## Sc₄ZrN₅ (No. 87)
PET-OMAD-S (machine-learned potential) results
formation energy: -2.1 eV per atom